Calculated properties

RuC3O3Br2 [C2/m]; r2SCAN+rVV10; stiffness matrix element C44 3.2 GPa; stiffness matrix element C55 9.2 GPa; stiffness matrix element C66 5.5 GPa; stiffness matrix element C15 -0.4 GPa; stiffness matrix element C25 -0.6 GPa; stiffness matrix element C35 0.1 GPa
Ti3Ni2Ga4 [C2/m, No. 12]; r²SCAN; stiffness matrix element C46 2.1 GPa
La3Mg2Pt2AuIn [Amm2]; r²SCAN; stiffness matrix element C44 26.7 GPa; stiffness matrix element C55 33.7 GPa; stiffness matrix element C66 38.5 GPa
Zr2IrCu [P2_1/m, No. 11]; r²SCAN; stiffness matrix element C44 77.3 GPa; stiffness matrix element C55 30.9 GPa; stiffness matrix element C66 78.1 GPa; stiffness matrix element C15 30.2 GPa; stiffness matrix element C25 -6.9 GPa; stiffness matrix element C35 1.4 GPa